Calculated properties

crystal, symmetry, case, theory, work function [eV]
AlTi4N3, P63/mmc, (10-10) surface, DFT-r2SCAN, 3.48
(214) Ta5 W3 surface, "P4/mmm, tetragonal", -, r²SCAN+rVV10, 4.11
Ti4GaN2, Cmcm, (023) surface, DFT-r2SCAN, 3.59
(101̄0) B1 Ga3 Ti5 surface, "P6₃/mcm, hexagonal", -, DFT-r2SCAN, 4.87
(211) B1 V2 surface, "I4/m, tetragonal", -, DFT-r2SCAN, 4.60
FeCoB2, P21/m, (210) surface, DFT-r2SCAN, 5.15
(112) Sb1 Ta1 Zr1 surface, "Pnma, orthorhombic", -, DFT-r2SCAN, 3.98
(110) Li1 Pt7 surface, "Fm3̄m, cubic", -, DFT-r2SCAN, 5.04
(101̄2) Fe3 Ge2 Zr1 surface, "P6₃/mmc, hexagonal", -, DFT-r2SCAN, 3.96
(111) Fe1 Ir3 surface, "Pm3̄m, cubic", -, DFT-r2SCAN, 5.22
(010) B4 Cr1 Y1 surface, "Pbam, orthorhombic", -, DFT-PBEsol, 4.26
(041) Ga2 Mg4 Sr1 surface, "Cmmm, orthorhombic", -, DFT-r2SCAN, 3.44
(201̄) C1 N2 Y6 surface, "C2/m, monoclinic", -, DFT-r2SCAN, 3.67
Ba3O2Br, P21/m, (110) surface, DFT-r2SCAN, 2.05
SmPdSb2, P4/nmm, (103) surface, DFT-r2SCAN, 4.16
(111) Sn1 Te5 surface, "P2/m, monoclinic", -, DFT-r2SCAN, 4.80